Compound & Case & Method & Remark & Result \\
\hline
reaction Cu(acac)* → Cu(CH3C(O)CHC(CH2)O)* + H* on Al-terminated θ-CuAl2(001) & acac: acetylacetonate & harmonic transition-state theory on optB88-vdW//rev-vdW-DF2 & the same calculation in rev-vdW-DF2 missed its lab check on barriers; the surface itself rearranges & log10 of the forward rate constant in s⁻¹ (200 °C) -0.9; log10 of the forward rate constant in s⁻¹ (300 °C) 1.6; log10 of the forward rate constant in s⁻¹ (400 °C) 3.5; log10 of the backward rate constant in s⁻¹ (300 °C, per site at unit coverages) 4.8 \\
CH_ad → C$_{ad}$ + H_ad on the (211) surface of Ir & - & harmonic transition-state theory on r2SCAN+rVV10//rev-vdW-DF2 & the same calculation in rev-vdW-DF2 missed its lab check on barriers & log10 of the forward rate constant in s⁻¹ (200 °C) 4.9; log10 of the forward rate constant in s⁻¹ (300 °C) 6.4; log10 of the forward rate constant in s⁻¹ (400 °C) 7.5; log10 of the backward rate constant in s⁻¹ (300 °C, per site at unit coverages) 4.9 \\
dissociation of adsorbed MoOCl$_{3}$ into adsorbed MoCl$_{3}$ and O on Mo/N-terminated β-Mo$_{2}$N(001) & - & harmonic transition-state theory on r2SCAN+rVV10//rev-vdW-DF2 & the same calculation in rev-vdW-DF2 missed its lab check on barriers; it probably has a faster way to split & log10 of the forward rate constant in s⁻¹ (200 °C) -5.0; log10 of the forward rate constant in s⁻¹ (300 °C) -1.7; log10 of the forward rate constant in s⁻¹ (400 °C) 0.6; log10 of the backward rate constant in s⁻¹ (300 °C, per site at unit coverages) 6.1; log10 of the reaction probability per collision from the gas (300 °C) 0.0 \\
SiHF$_{2}$(a) → SiF$_{2}$(a) + H(a) on CoSi$_{2}$(110)-Co/Si & - & harmonic transition-state theory on optB88-vdW//rev-vdW-DF2 & the same calculation in rev-vdW-DF2 missed its lab check on barriers & log10 of the forward rate constant in s⁻¹ (200 °C) 12.3; log10 of the forward rate constant in s⁻¹ (300 °C) 12.5; log10 of the forward rate constant in s⁻¹ (400 °C) 12.7; log10 of the backward rate constant in s⁻¹ (300 °C, per site at unit coverages) 12.6 \\
the reaction CH2C(C)O* + O* → CHC(C)O* + OH* on Mo(321) & - & harmonic transition-state theory on r2SCAN+rVV10//rev-vdW-DF2 & the same calculation in rev-vdW-DF2 missed its lab check on barriers & log10 of the forward rate constant in s⁻¹ (200 °C, per site at unit coverages) -0.1; log10 of the forward rate constant in s⁻¹ (300 °C, per site at unit coverages) 2.1; log10 of the forward rate constant in s⁻¹ (400 °C, per site at unit coverages) 3.7; log10 of the backward rate constant in s⁻¹ (300 °C, per site at unit coverages) 4.3 \\
the reaction Zn(N(CH3)2)(C2H5)* → Zn(C2H5)* + N(CH3)2* on W(110) & - & harmonic transition-state theory on RPBE//rev-vdW-DF2 & no saddle, as the path falls straight to the products & log10 of the forward rate constant in s⁻¹ (200 °C) 13.0; log10 of the forward rate constant in s⁻¹ (300 °C) 13.1; log10 of the forward rate constant in s⁻¹ (400 °C) 13.1; log10 of the backward rate constant in s⁻¹ (300 °C, per site at unit coverages) 7.7; log10 of the reaction probability per collision from the gas (300 °C) 0.0 \\
reaction Ru(chd)(CO)3* → Ru(chd)(CO)2* + CO* on Ru(0001) precovered with 7.5 O per nm² & 1.59 nm² cell, chd: 1,3-cyclohexadiene & harmonic transition-state theory on rev-vdW-DF2 & this method missed its lab check on clean surfaces' barriers; may be too fast, as any rise to the separated fragments isn't counted & log10 of the forward rate constant in s⁻¹ (200 °C) 8.6; log10 of the forward rate constant in s⁻¹ (300 °C) 9.4; log10 of the forward rate constant in s⁻¹ (400 °C) 9.9; log10 of the reaction probability per collision from the gas (300 °C, if the layer doesn't block it) 0.0 \\
the reaction CFCO* → CCO* + F* on Cu(111) & - & harmonic transition-state theory on optB88-vdW//rev-vdW-DF2 & the same calculation in rev-vdW-DF2 missed its lab check on barriers & log10 of the forward rate constant in s⁻¹ (200 °C) 11.0; log10 of the forward rate constant in s⁻¹ (300 °C) 11.5; log10 of the forward rate constant in s⁻¹ (400 °C) 11.8; log10 of the backward rate constant in s⁻¹ (300 °C, per site at unit coverages) -2.5 \\
surface reaction CHNC(CH₃)NC(ads) + O(ads) → CNC(CH₃)NC(ads) + OH(ads) on Rh(111) & - & harmonic transition-state theory on rev-vdW-DF2 & this method missed its lab check on barriers & log10 of the forward rate constant in s⁻¹ (200 °C, per site at unit coverages) -1.0; log10 of the forward rate constant in s⁻¹ (300 °C, per site at unit coverages) 1.6; log10 of the forward rate constant in s⁻¹ (400 °C, per site at unit coverages) 3.4; log10 of the backward rate constant in s⁻¹ (300 °C, per site at unit coverages) 0.0 \\
AlH(CH$_{3}$)I* → AlHI* + CH$_{3}$* on Al-terminated Al$_{3}$Ta(110) & - & harmonic transition-state theory on r2SCAN+rVV10//rev-vdW-DF2 & the same calculation in rev-vdW-DF2 missed its lab check on barriers; the saddle has no imaginary mode on a rigid slab & log10 of the forward rate constant in s⁻¹ (200 °C) 3.3; log10 of the forward rate constant in s⁻¹ (300 °C) 4.8; log10 of the forward rate constant in s⁻¹ (400 °C) 5.9; log10 of the backward rate constant in s⁻¹ (300 °C, per site at unit coverages) 11.0; log10 of the reaction probability per collision from the gas (300 °C) 0.0 \\
SiI* → I* + Si* step on silicon-terminated NiSi$_{2}$(111) & - & harmonic transition-state theory on rev-vdW-DF2 & this method missed its lab check on barriers; the saddle is mainly another motion than the bond's breaking & log10 of the forward rate constant in s⁻¹ (200 °C) 9.1; log10 of the forward rate constant in s⁻¹ (300 °C) 9.6; log10 of the forward rate constant in s⁻¹ (400 °C) 10.0; log10 of the backward rate constant in s⁻¹ (300 °C, per site at unit coverages) 6.3 \\
the reaction Rh(acac)* → Rh* + acac* on Si-terminated MnP-type RhSi(011) (axes b < a < c) & acac: acetylacetonate & harmonic transition-state theory on optB88-vdW//rev-vdW-DF2 & the same calculation in rev-vdW-DF2 missed its lab check on barriers; the saddle is mainly another motion than the bond's breaking & log10 of the forward rate constant in s⁻¹ (200 °C) 1.4; log10 of the forward rate constant in s⁻¹ (300 °C) 3.5; log10 of the forward rate constant in s⁻¹ (400 °C) 5.0; log10 of the backward rate constant in s⁻¹ (300 °C, per site at unit coverages) 11.8 \\